Calculated properties

HSE run on Cs3PtO4 (I4/mmm), (100) surface, 10.1 Å film finished: work function Φ = 4.60 eV
r2SCAN+SOC run on Ba₂Pd₃In (R3̄m, #166), neutral indium vacancy (V_In), 24-atom simulation cell, with respect to the elemental phases finished: energy of formation = 1.52 eV
GGA-PBEsol run on La2MnNiO6 (P21/c), (010) surface, 8.1 Å film finished: max. atomic spin moment ms = 2.606 Bohr magnetons
r2SCAN+SOC run on V₄Cr₃Ir (P4/mmm, #123), hafnium replacing vanadium (Hf_V), 1 of 16 replaced (remark: doubtful: it includes the strain energy of another functional's geometry) finished: substitutional energy = 0.95 eV